HSE03 run on CaMg5Sn6, (010)-oriented slab, t_film ≈ 14 Å, surface ∥ parent {110}_tet (remark: doubtful) finished: average DOS within approximately ±0.2 eV of the Fermi level = 0.401 states/eV per atom
HSE06 hybrid DFT run on RuRh2NiAl4(110) surface (P4mm), 6.3 Å thick film finished: average DOS within approximately ±0.2 eV of the Fermi level = 0.265 states/eV per atom
rev-vdW-DF2 run on V4Rh(001) surface (C2/m), 10.5 Å thick film finished: average DOS within approximately ±0.2 eV of the Fermi level = 1.172 states/eV per atom
r2SCAN meta-GGA run on MnFe2Ni3(101) surface (P4/mmm), 7.2 Å thick film finished: average DOS within approximately ±0.2 eV of the Fermi level = 0.565 states/eV per atom, spin polarization P close to the Fermi level = -45.51 %, highest spin moment of any atom = 3.768 Bohr magnetons
r2SCAN+SOC run on Ag4In (R-3m) (remark: doubtful) finished: average DOS within approximately ±0.2 eV of the Fermi level = 0.312 states/eV per atom
DFT (PBEsol) run on ZrTaRu (I4mm) finished: average DOS within approximately ±0.2 eV of the Fermi level = 0.397 states/eV per atom, Fermi velocity averaged over the Fermi surface = 5.822 10⁵ m/s, shear modulus (VRH average) = 93.03 GPa, polycrystalline Young's modulus (Hill) = 241.5 GPa, elastic modulus C11 = 353.8 GPa, elastic modulus C12 = 128.7 GPa
HSE06 hybrid DFT run on ordered Sr0.375Ca0.625(11-20) surface (R-3m), 4.0 Å thick film (remark: doubtful) finished: average DOS within approximately ±0.2 eV of the Fermi level = 1.445 states/eV per atom
DFT-LDA run on CuAl4 (R-3m) finished: average DOS within approximately ±0.2 eV of the Fermi level = 0.380 states/eV per atom
r2SCAN-L run on AgIn8 (I4/mmm) finished: average DOS within approximately ±0.2 eV of the Fermi level = 0.450 states/eV per atom
DFT (PBEsol) run on CrIr3(311) surface (Pm-3m), 3.4 Å thick film finished: average DOS within approximately ±0.2 eV of the Fermi level = 1.424 states/eV per atom, spin polarization P close to the Fermi level = 16.50 %, highest spin moment of any atom = 2.354 Bohr magnetons
r2SCAN+SOC run on Pd4Cu3Sn2(001) surface (C2/m), 15.9 Å thick film finished: average DOS within approximately ±0.2 eV of the Fermi level = 0.384 states/eV per atom
r2SCAN+D3(BJ)-ATM run on CaCuO2 (Cmmm), (110) surface, 18.9 Å film finished: average DOS within approximately ±0.2 eV of the Fermi level = 0.422 states/eV per atom
HSE06 hybrid DFT run on LaPtGa3(100) surface (I4mm), 10.8 Å thick film finished: average DOS within approximately ±0.2 eV of the Fermi level = 0.450 states/eV per atom
DFT (PBEsol) run on PtNiCu3 (Imm2) finished: average DOS within approximately ±0.2 eV of the Fermi level = 0.699 states/eV per atom, shear modulus (VRH average) = 67.05 GPa, polycrystalline Young's modulus (Hill) = 181.1 GPa, νH = 0.350, aggregate compressional wave velocity VP = 4.859 km/s, vt (polycrystal) = 2.331 km/s
DFT (PBEsol) run on Hf4CN(010) surface (Cmmm), 11.3 Å thick film finished: average DOS within approximately ±0.2 eV of the Fermi level = 0.733 states/eV per atom
AM05 run on AuAg5(110) surface (P4/mmm), 6.1 Å thick film finished: average DOS within approximately ±0.2 eV of the Fermi level = 0.302 states/eV per atom
DFT (PBEsol) run on Cr2CoC(100) surface (Pnma), 7.7 Å thick film finished: average DOS within approximately ±0.2 eV of the Fermi level = 1.114 states/eV per atom, spin polarization P close to the Fermi level = 6.70 %, highest spin moment of any atom = 1.169 Bohr magnetons
DFT (PBEsol) run on La2RuAlO6 (R-3), (11-20) surface, 8.3 Å film finished: average DOS within approximately ±0.2 eV of the Fermi level = 0.423 states/eV per atom, spin polarization P close to the Fermi level = -92.98 %, highest spin moment of any atom = 0.599 Bohr magnetons
HSE06 hybrid DFT run on Ir4CuGa3(100) surface (I4/mmm), 10.6 Å thick film finished: average DOS within approximately ±0.2 eV of the Fermi level = 0.328 states/eV per atom
r2SCAN meta-GGA run on SnMoS3Se (C2/m), two-dimensional (2D) nanosheet, 2-layer-thick film finished: average DOS within approximately ±0.2 eV of the Fermi level = 0.329 states/eV per atom
optPBE-vdW run on PdGeBi(100) surface (C2/m), 8.8 Å thick film finished: average DOS within approximately ±0.2 eV of the Fermi level = 0.392 states/eV per atom
r2SCAN+SOC run on VMo4Si3 (I4/mcm), (101) surface, 10.7 Å film finished: average DOS within approximately ±0.2 eV of the Fermi level = 0.765 states/eV per atom
r2SCAN+D3(BJ)-ATM run on TiVAl2(100) surface (I4/mmm), 5.8 Å thick film (remark: doubtful: the cells may be in different spin or electronic states, so their differences needn't come from the stated change) finished: average DOS within approximately ±0.2 eV of the Fermi level = 0.546 states/eV per atom
DFT (PBEsol) run on IrNi3CuAl5 (P4mm) finished: average DOS within approximately ±0.2 eV of the Fermi level = 0.327 states/eV per atom, shear modulus (VRH average) = 85.86 GPa, polycrystalline Young's modulus (Hill) = 221.6 GPa, elastic modulus C11 = 257.7 GPa, elastic modulus C12 = 132.8 GPa, elastic modulus C13 = 147.0 GPa